Crystal & Space group & Theory & Remark & Result \\
\hline
grossular (Al$_{2}$Ca$_{3}$Si$_{3}$O$_{12}$) & - & r²SCANh & without LO-TO splitting & highest optical phonon frequency at Γ 1022 cm^-1 \\
strontium gallium tantalate & I4/m & HSE06, on the structure from r²SCANh, of the electrons alone, at long wavelengths & - & index of refraction calculated with HSE06 1.996; HSE06-calculated refractive-index anisotropy Δn 0.007 \\
Cu$_{4}$Y$_{8}$SrBa$_{3}$O$_{20}$ & Pm & r²SCAN+U & - & magnetic moment 0.0 Bohr magnetons per atom \\
KNd(CO3)2 & Pc & r²SCAN+rVV10 & 4f moments left out & magnetic moment 0.0 Bohr magnetons per atom \\